Calculated properties

## Al4 Ir1 Ni2 Pt1 (100) in I4mm, #107, 10.1 Å film
DFT-PBEsol results
N(E) within ~0.2 eV of EF: 0.402 states/eV per atom

## Nb1 Si1 in P2_13, #198, neutral H interstitial (H_i), 32-atom cell
DFT-PBEsol results
N(E) within ~0.4 eV of EF: 0.463 states/eV per atom

## In7 Sn5 in Pmm2, #25, Sn-site Zn (Zn_Sn) (next to 6 In and 6 Sn), 1 in 15
DFT-PBEsol results
energy of substitution: 0.40 eV

## Ag1 Cu1 Zn2 in I-4m2, #119, neutral antisite Cu on the Ag sublattice (Cu_Ag), 36-atom cell
r2SCAN+D4 results
N(E) within ~0.4 eV of EF: 0.206 states/eV per atom

## Ir3 Ru1 Si4 Y2 in P-4m2, #115, Si-site Ge (Ge_Si) (site 2 of 3), 1 in 16
DFT-r2SCAN results
a: 4.165 Å
unit-cell parameter c: 9.601 Å
mean dopant-site bond length (CN = 4): 2.456 Å
ΔV/V (per-atom volumes): 0.392 %

## thortveitite-type In2Ge2O7 in C2/m, #12, Ge-site Ag (Ag_Ge), 1 in 6
DFT-PBEsol results
total spin moment ms of the cell: 1 μB
largest local magnetic moment (spin contribution): 0.356 μB

## Cu1 Hf1 Mo1 Ti1 in P4mm, #99
mTASK results
N(E) within ~0.2 eV of EF: 0.807 states/eV per atom
Fermi velocity averaged over the Fermi surface: 4.044 10⁵ m/s

## S2 Ta3 in I4/mmm, #139, neutral C interstitial (C_i), 25-atom cell
r2SCAN+D3(BJ) results
largest displacement of a host atom: 0.980 Å

## Pd3 Pt1 in I4/mmm, #139
DFT-r2SCAN results
volume: 15.0 Å³ per atom

## S1 Sb2 Te2 in P2/m, #10, ultrathin sheet, 1 layer
r2SCAN+D3(BJ) results
calculated band gap Eg: 0.62 eV

## Al1 B1 N1 P1 (11-20) in P3m1, #156, 9.5 Å film
TPSS results
remark: doubtful: it includes the strain energy of another functional's geometry
surface energy σ: 1.26 J m-2

## N1 Sc2 Y1 (11-20) in R-3m, #166, 4.9 Å film
r2SCAN+D3(BJ)+SOC results
remark: doubtful: it includes the strain energy of another functional's geometry
surface energy σ: 1.54 J m-2

## Au4 Ga1 Sc2 Zn1 (11-20) in R-3m, #166, 9.2 Å film
HISS results
N(E) within ~0.2 eV of EF: 0.434 states/eV per atom

## PdPt7Zn3 in Cm
DFT-r2SCAN results
density: 16.96 g/cm^3
⟨dNN⟩: 2.704 Å
a: 8.767 Å
cell length b: 3.845 Å
unit-cell parameter c: 10.09 Å
lattice parameter β (conventional cell): 106.1 degrees

## Y2NiGe6 in Amm2, (010) surface, 7.9 Å film
r2SCAN+SOC results
remark: doubtful: it includes the strain energy of another functional's geometry
surface energy σ: 1.06 J m-2

## Ag2 Ga2 Zn3 (100) in C2/m, #12, 17.3 Å film
DFT-r2SCAN results
electron work function: 4.31 eV

## Al2 Se5 in C2/m, #12, neutral Se vacancy (V_Se) (3-fold site), 42-atom cell, Se-rich
r2SCAN+D3(BJ) results
remark: doubtful: the cell's symmetry or starting geometry may have kept it from a lower structure
formation energy E_f: 3.64 eV

## Cd1 I4 V1, neutral vanadium vacancy (Vac_V) in a sheet, 36-atom cell
HSEsol results
remark: doubtful
calculated largest gap near EF: 1.242 eV

## SrLa2Ag2Al7 in C2/m, neutral La-on-Ag antisite, 36-atom cell
OFR2 results
N(E) within ~0.4 eV of EF: 0.451 states/eV per atom

## YPd2Sn in Fm-3m, (110) surface, 9.5 Å film
DFT-PBEsol results
N(E) within ~0.2 eV of EF: 0.610 states/eV per atom

## Al2 C2 Hf1 Ti3 in P3m1, #156, neutral Ti vacancy (V_Ti) (site 1 of 3), 32-atom cell, from the pure elements
DFT-HSE06 results
remark: doubtful: it includes the strain energy of another functional's geometry
formation energy E_f: 6.56 eV

## Ag1 Au6 Mg1 in P-6m2, #187, neutral Au vacancy (V_Au) (site 1 of 2), 24-atom cell
DFT-r2SCAN results
N(E) within ~0.4 eV of EF: 0.257 states/eV per atom

## Fe3 Ir1 in Fm-3m, #225, neutral antisite Fe on the Ir sublattice (Fe_Ir), 32-atom cell, Ir-rich
SevenNet-l3i5 (machine-learned potential) results
formation energy E_f: 0.53 eV

## Mg3La4 in Cmmm, Sn substituting for Mg, 1 in 12
DFT-r2SCAN results
N(E) within ~0.4 eV of EF: 1.267 states/eV per atom

## I1 S2 Sb1 Sr1 (010) in P2_1/m, #11, 10.5 Å film
DFT-r2SCAN results
remark: doubtful: it includes the strain energy of another functional's geometry
surface energy σ: 0.19 J m-2

## Mo1 S4 Te4 W3 in Cm, #8
optB88-vdW results
formation enthalpy: -0.52 eV/atom

## Se3 Te4 Y8 Zn1 in R-3m, #166, neutral Te vacancy (V_Te) (site 1 of 2), 32-atom cell, from the pure elements
DFT-HSE06 results
remark: doubtful: it includes the strain energy of another functional's geometry
formation energy E_f: 4.16 eV

## Mo3 Ta4 W4 (110) in C2/m, #12, 8.9 Å film
MGGAC results
electron work function: 4.72 eV

## Np2 Rh9 Ta1 in P-3m1, #164
DFT-PBEsol results
volume: 15.1 Å³ per atom

## O4 Si1 Zn2 (101) in I-42m, #121, 8.1 Å film
rigid-ion Morse (force field) results
surface energy σ: 0.94 J m-2

## Mn5 Nb1 V4 (101) in P4/mmm, #123, 5.6 Å film
DFT-r2SCAN results
N(E) within ~0.2 eV of EF: 0.840 states/eV per atom

## Sc2CSe in R3m, (11-20) surface, 5.6 Å film
HLE17 results
electron affinity: 3.37 eV